{"formula": "HfZrSiGe", "sg": "Pmm2, orthorhombic", "xc": "PET-OMAD-S (machine-learned potential)", "mean atomic volume [Å³/atom]": 18}
{"formula": "ZrSi3C2Ge2", "sg": "P3m1, trigonal", "xc": "PBE", "density of states N(E) averaged over approximately E_F ± 0.2 eV [states/eV per atom]": 0.319}
{"formula": "wurtzite GaAs", "xc": "PBE0", "calculated band-gap energy [eV]": 1.3, "measured": "GaAs (phase not stated): band gap 1.43 eV (low-temperature grown)"}
{"formula": "AgLiCl2", "sg": "R-3m, rhombohedral", "case": "+0.5% [0001] uniaxial strain", "xc": "PBEsol", "E_strain [meV per atom]": 0.020, "σ (uniaxial, tension positive) [GPa]": 0.161}
{"formula": "2H-SiGe", "case": "under biaxial strain of +3.6% in the (0001) plane, other dimensions fixed", "xc": "PBEsol", "lowest optical phonon frequency at Γ (imaginary shown as negative) [1/cm]": 69.69}
{"formula": "Al4HfZrC5", "sg": "R3m, rhombohedral", "case": "-2% isotropic strain within the (11-20) plane", "xc": "PBE", "mean atomic volume [Å³/atom]": 12}
{"formula": "W2MoGeSi5", "sg": "Cm, monoclinic", "case": "-3% [001] uniaxial strain", "xc": "PBE", "a-axis length [angstrom]": 8.573, "unit-cell edge length b [angstrom]": 3.271, "lattice constant c [angstrom]": 9.451, "density ρ [g/cc]": 9.120, "mean nearest-neighbor separation [angstrom]": 2.608, "shortest Ge–neighbor distance in the first coordination shell [angstrom]": 2.639}
{"formula": "Ag3ClBr2", "sg": "P-3m1", "xc": "r²SCAN", "bulk modulus B [GPa]": 47}
{"formula": "SnSiGe2", "sg": "P-4m2, tetragonal", "case": "-2% [100] uniaxial strain", "xc": "PBE", "mean atomic volume [Å³/atom]": 26}
{"formula": "SnSiO4", "sg": "Pmma, orthorhombic", "xc": "PBE0@PBE", "calculated band-gap energy [eV]": 5.0}
{"formula": "cubic spinel ZnIn2O4", "case": "uniaxial ε_[001] = +2.4%, ε_⊥ = 0", "xc": "PET-MAD-S 1.6 (machine-learned potential)", "E_strain [meV per atom]": 4.737, "σ (uniaxial, tension positive) [GPa]": 4.946}
{"formula": "HfSi", "sg": "Cmmm, orthorhombic", "case": "same cell size and shape as TiSi", "xc": "PBEsol", "remark": "without LO-TO splitting", "top zone-centre optical mode [1/cm]": 413}